DFT results

According to RPBE on r²SCAN geometries, glide on (0001) with slip vector 1/3[21̄1̄0] in Hf [P6₃/mmc] (remark: not checked against measurements; the true top may lie between two points) has an unstable stacking fault energy γ_usf with in-plane relaxation also allowed of 431 mJ/m². At the HSE06 on r²SCAN geometries level, slip by 1/2[1-10] on (110) in CdSe [F-43m] (remark: not checked against measurements) shows an unstable stacking fault energy γ_usf with in-plane relaxation also allowed of 620 mJ/m². According to DFT-r2SCAN, glide on (111) with slip vector 1/2[11̄0] in CdS [F4̄3m] (in the glide set) (remark: not checked against measurements) has an unstable stacking fault energy γ_usf with in-plane relaxation also allowed of 613 mJ/m² and a fraction of the full slip at which the generalized stacking fault energy peaks, also relaxed laterally of 0.25. According to HSE06 on r²SCAN geometries, glide on (0001) with slip vector 1/3[21̄1̄0] in BN [P6₃mc] (in the shuffle set) (remark: not checked against measurements) has an unstable stacking fault energy γ_usf with in-plane relaxation also allowed of 7351 mJ/m². At the DFT-r2SCAN level, slip by 1/3[-1-123] on (11-22) in Ti [P63/mmc] (remark: not checked against measurements; this method probably overstates the magnetism) shows an unstable stacking fault energy γ_usf with relaxation only normal to the slip plane of 1205 mJ/m², a position of the unstable stacking fault as a fraction of the slip vector (normal relaxation only) of 0.67 and a maximum restoring stress, relaxation along the plane normal only of 10.12 GPa. According to RPBE on r²SCAN geometries, slip by 1/3[1-100] on (0001) in Y [P63/mmc] (remark: not checked against measurements) has an unstable stacking fault energy γ_usf with relaxation only normal to the slip plane of 180 mJ/m² and a generalised stacking fault energy at complete slip, with relaxation restricted to the normal direction of 103 mJ/m². At the LDA on r²SCAN geometries level, glide on (0001) with slip vector 1/3[11̄00] in InN [P6₃mc] (in the glide set, with 2×10²⁰ free electrons per cm³) (remark: not checked against measurements) shows an unstable stacking fault energy γ_usf with relaxation only normal to the slip plane of 1486 mJ/m² and a generalised stacking fault energy at complete slip, with relaxation restricted to the normal direction of 67.4 mJ/m². At the PBEsol on r²SCAN geometries level, glide on (111) with slip vector 1/2[11̄0] in InAs [F4̄3m] (in the shuffle set, under 2% compressive biaxial strain in the plane) (remark: not checked against measurements) shows an unstable stacking fault energy γ_usf with relaxation only normal to the slip plane of 688 mJ/m². According to HSE06 on r²SCAN geometries, glide on (111) with slip vector 1/6[112̄] in ZnS [F4̄3m] (in the glide set, with 2×10²⁰ free holes per cm³) (remark: not checked against measurements) has an unstable stacking fault energy γ_usf with relaxation only normal to the slip plane of 735 mJ/m² and a generalised stacking fault energy at complete slip, with relaxation restricted to the normal direction of 5.7 mJ/m². According to RPBE on r²SCAN geometries, glide on (111) with slip vector 1/2[11̄0] in Pt₃Ti [Pm3̄m] (between atomic planes 2.26 Å apart) (remark: not checked against measurements) has an unstable stacking fault energy γ_usf with in-plane relaxation also allowed of 617 mJ/m². At the RPBE on r²SCAN geometries level, slip by [100] on (010) in ZrSi2 [Cmcm] (between atomic planes 1.54 Å apart, axes c < a < b) (remark: not checked against measurements) shows an unstable stacking fault energy γ_usf with relaxation only normal to the slip plane of 2026 mJ/m². At the PBEsol on r²SCAN geometries level, slip by 1/2[1-10] on (111) in SiC [F-43m] (in the shuffle set, with 2×10²⁰ free electrons per cm³) (remark: not checked against measurements) shows an unstable stacking fault energy γ_usf with in-plane relaxation also allowed of 3344 mJ/m². According to LDA on r²SCAN geometries, slip by 1/3[-12-10] on (10-10) in Ru [P63/mmc] (under 3% tensile strain along the plane's normal, counting the work against that constant stress) (remark: not checked against measurements) has an unstable stacking fault energy γ_usf with in-plane relaxation also allowed of 963 mJ/m². At the LDA on r²SCAN geometries level, glide on (001) with slip vector 1/2[110] in Pd [Fm3̄m] (remark: not checked against measurements) shows an unstable stacking fault energy γ_usf with relaxation only normal to the slip plane of 866 mJ/m². At the DFT-r2SCAN level, slip by [100] on (010) in TaP [I41md] (between atomic planes 1.66 Å apart) (remark: not checked against measurements) shows an unstable stacking fault energy γ_usf with relaxation only normal to the slip plane of 2766 mJ/m², a position of the unstable stacking fault as a fraction of the slip vector (normal relaxation only) of 0.5 and a maximum restoring stress, relaxation along the plane normal only of 28.99 GPa. According to DFT-r2SCAN, slip by [100] on (001) in GeO2 [P42/mnm] (between atomic planes 1.44 Å apart) (remark: not checked against measurements) has an unstable stacking fault energy γ_usf with relaxation only normal to the slip plane of 5354 mJ/m², a position of the unstable stacking fault as a fraction of the slip vector (normal relaxation only) of 0.5 and a maximum restoring stress, relaxation along the plane normal only of 45.59 GPa. According to DFT-r2SCAN, glide on (111) with slip vector 1/2[11̄0] in CdTe [F4̄3m] (in the glide set) (remark: not checked against measurements) has an unstable stacking fault energy γ_usf with relaxation only normal to the slip plane of 1625 mJ/m², a position of the unstable stacking fault as a fraction of the slip vector (normal relaxation only) of 0.5 and a maximum restoring stress, relaxation along the plane normal only of 13.04 GPa. According to DFT-r2SCAN, glide on (111) with slip vector 1/6[112̄] in Pt [Fm3̄m] (remark: not checked against measurements) has an unstable stacking fault energy γ_usf with relaxation only normal to the slip plane of 338 mJ/m², a position of the unstable stacking fault as a fraction of the slip vector (normal relaxation only) of 0.88, a maximum restoring stress, relaxation along the plane normal only of 4.12 GPa and a generalised stacking fault energy at complete slip, with relaxation restricted to the normal direction of 336 mJ/m². At the HSE06 on r²SCAN geometries level, glide on (111) with slip vector 1/2[11̄0] in Si [Fd3̄m] (in the shuffle set, with 2×10²⁰ free electrons per cm³) (remark: not checked against measurements; the cell has little or no gap) shows an unstable stacking fault energy γ_usf with relaxation only normal to the slip plane of 1845 mJ/m². According to LDA on r²SCAN geometries, glide on (0001) with slip vector 1/3[11̄00] in BeO [P6₃mc] (in the glide set, under 2% compressive biaxial strain in the plane) (remark: not checked against measurements) has an unstable stacking fault energy γ_usf with relaxation only normal to the slip plane of 2127 mJ/m² and a generalised stacking fault energy at complete slip, with relaxation restricted to the normal direction of 45.4 mJ/m². At the HSE06 on r²SCAN geometries level, glide on (101̄0) with slip vector 1/3[1̄21̄0] in GaN [P6₃mc] (between atomic planes 1.84 Å apart, with 10×10²⁰ free electrons per cm³) (remark: not checked against measurements) shows an unstable stacking fault energy γ_usf with relaxation only normal to the slip plane of 2510 mJ/m². According to LDA on r²SCAN geometries, slip by 1/2[1-11] on (110) in RuAl [Pm-3m] (under 2% tensile biaxial strain in the plane) (remark: not checked against measurements) has an unstable stacking fault energy γ_usf with in-plane relaxation also allowed of 1009 mJ/m². At the RPBE on r²SCAN geometries level, glide on (011̄1) with slip vector 1/3[112̄3̄] in ZrB₂ [P6/mmm] (between atomic planes 1.45 Å apart) (remark: not checked against measurements) shows an unstable stacking fault energy γ_usf with relaxation only normal to the slip plane of 4107 mJ/m². At the RPBE on r²SCAN geometries level, slip on (010) with slip vector [100] in PtGe [Pnma] (between atomic planes 1.86 Å apart, axes b < a < c) (remark: not checked against measurements) shows an unstable stacking fault energy γ_usf with relaxation only normal to the slip plane of 1361 mJ/m².